Calculated properties

Q: What does transition-state theory on ωB97M-V//PBE0-D3(BJ) give for the gas-phase reaction Ga(NMe2)3 + HF → GaF(NMe2)2 + HNMe2 (remark: not checked against measurements; the reactants first form a complex; the barrier from the reactants' complex may be much higher)?
A: The log10 of the pseudo-first-order rate coefficient (s⁻¹) at 300 °C under 100 Pa of the co-reactant is 6.8 and the log10 of the pseudo-first-order rate coefficient (s⁻¹) at 400 °C under 100 Pa of the co-reactant is 6.2.

Q: What does r²SCAN give for Sn on Al's site in CuAl2 in I4/mcm (remark: not checked against measurements)?
A: The formation energy relative to the most stable Sn site in the extreme Cu-rich limit, where a native defect has zero formation energy is 0.00 eV, the formation energy relative to the most stable Sn site in the extreme Al-rich limit, where a native defect has zero formation energy is 0.00 eV and the E_f − E_f,min for Sn sites at mid-range chemical potentials is 0.00 eV.

Task: estimate the r2SCAN on HSE06 geometries result for substitutional arsenic on the zirconium site (AsZr) in monoclinic ZrO₂ (charge 0, spin 1/2, about C1 symmetry, nucleus: O with 1 As at 1.78 Å and 2 Zr at 2.18 to 2.25 Å, 1.78 Å from the atom with the most spin) (remark: this charge is never the stable one).
Answer: oxygen-17 quadrupole coupling constant (QCC) -7.00 MHz and net unpaired spin inside the atomic Voronoi polyhedron 0.086 electrons

Task: estimate the r²SCAN result for the N_O defect in a-In-Ga-Zn-O with a cation ratio of In:Ga:Zn = 1:4:1 (original site bonds O–Ga 1.91 Å, O–Zn 1.92 Å, O–In 2.44 Å, EF = E_CBM, chemical potentials from ½N₂ and ½O₂) (remark: a learned potential made the glass; not checked against measurements, and a related check on crystals missed; one site in one model).
Answer: defect formation energy, q = +1 5.29 eV and defect formation energy, q = -1 3.57 eV

Task: estimate the r2SCAN+rVV10//rev-vdW-DF2 result for the reaction AlHI* → AlH* + I* on Cu(111) (remark: the same calculation in rev-vdW-DF2 missed its lab check; an adsorbate has partly split).
Answer: energy barrier for the surface reaction from the adsorbed initial state 0.05 eV

Q: What does r2SCAN+rVV10 give for one N2 molecule in vitreous Ta₂O₅ (lowest-energy interstitial site of one cell, centre 2.55 Å from the nearest pristine host atom, shortest contact with the host N···Ta 2.50 Å) (remark: not checked against measurements; a learned potential made the glass)?
A: The incorporation energy E_inc (free-gas reference, negative means bound) is 0.10 eV and the ZPE term in the dissolution energy is 0.07 eV.

Q: What does rev-vdW-DF2//r2SCAN+rVV10 give for the reaction 1/2 F2(g) → F(surface) on initially bare Si0.5Ge0.5(100), with buckled dimers (p(2×2)), after adsorbing 3.3 F per nm² (cell area 1.23 nm²) (remark: r2SCAN+rVV10 missed its lab check on metals; one random arrangement of the alloy)?
A: The mean energy of reaction for building up this coverage from zero is -4.39 eV and the mean reaction energy between 1.6 nm⁻² and this coverage is -4.45 eV.

Task: estimate the r2SCAN+rVV10 result for the band of the Al-O stretch of OH bonded to Al (mixed with the bend of OH bonded to Al; the 3rd highest in wavenumber of 3 such; one mode per cell) on amorphous Al2O3 with 7.2 OH per nm² (1.1 nm² cell) (remark: such values missed their lab check in r2SCAN+rVV10; one small patch, and a learned potential made the glass; less sure, as it couples to atoms that were held).
Answer: harmonic frequency 678 cm^-1